Compound & Functional & Relative energy E$_{rel}$ (reference: R3m structure) [meV atom⁻¹] \\
\hline
3C-SiC & DFT (PBE) & 0.37 \\